Crystal & Method & Remark & Electron barrier [eV] & Hole barrier [eV] \\
\hline
amorphous AlScO3 on GaAs & r2SCAN with hybrid band edges & a learned potential made the glass; this method failed its lab check & 2.325 & 2.975 \\
Fm-3m TiC(100) on Cmc21 K2S3(110) & r2SCAN+rVV10 with HSE06 band edges & this method failed a lab check: a barrier's change between two metals on one substrate & 1.43 & 0.94 \\
delafossite PtCoO$_{2}$(0001) on a pyrochlore Lu$_{2}$Sn$_{2}$O$_{7}$(110) substrate & r2SCAN+rVV10 with HSE06 band edges & this method failed a lab check: a barrier's change between two metals on one substrate & 1.51 & 2.94 \\
CuS on AlGaN2(0001) & r2SCAN with HSE06 band edges & this method failed its lab check & 1.46 & 2.72 \\
film of V$_{2}$B$_{3}$ on F-terminated diamond(111) & r2SCAN with HSE06 band edges & this method failed its lab check & 0.27 & 5.03 \\
NaCl-type PaAs(100) on a tetragonal InGaP$_{2}$(001) [zincblende (100)] substrate & r2SCAN+rVV10 with HSE06 band edges & this method failed a lab check: a barrier's change between two metals on one substrate & 0.76 & 1.02 \\
film of YSe on O-terminated diamond(100) & r2SCAN with HSE06 band edges & this method failed its lab check & 3.94 & 1.35 \\
film of Dy on ZnSe(110) & r2SCAN with HSE06 band edges & this method failed a lab check: a barrier's change between two contacts on one III–V crystal; this method failed a lab check: a barrier's change between two nitrides or other such compounds on Si or Ge; 4f levels left out & 0.17 & 2.12 \\
film of LaSe on β-Ga$_{2}$O$_{3}$(001) & r2SCAN with HSE06 band edges & this method failed its lab check & 0.13 & 4.05 \\
film of ReO$_{3}$ on 3C-SiC(110) & r2SCAN with HSE06 band edges & this method failed its lab check & 0.86 & 1.36 \\
film of Ir$_{2}$Si on Si(100), with Zr segregated at the interface & r2SCAN with HSE06 band edges & this method failed its lab check & 0.66 & 0.46 \\
ε-Cu$_{15}$Si$_{4}$(110) on a MgAgAs-type HoAuSn(110) substrate & r2SCAN+rVV10 with HSE06 band edges & this method failed a lab check: a barrier's change between two metals on one substrate; 4f levels left out & 0.17 & -0.13 \\
hexagonal Zr(0001) on an orthorhombic LaGaO$_{3}$(110) substrate & r2SCAN+rVV10 with HSE06 band edges & this method failed a lab check: a barrier's change between two metals on one substrate & 1.40 & 4.10 \\
film of ZrZn on GaN(10$\bar{1}$0) & r2SCAN with HSE06 band edges & this method failed its lab check & 0.78 & 2.38 \\
film of Tb on GaSb(110) & r2SCAN with HSE06 band edges & this method failed a lab check: a barrier's change between two contacts on one III–V crystal; this method failed a lab check: a barrier's change between two nitrides or other such compounds on Si or Ge; 4f levels left out & 0.31 & 0.23 \\
film of La$_{2}$Ni$_{3}$ on ZnTe(110) & r2SCAN with HSE06 band edges & this method failed its lab check & 0.67 & 1.29 \\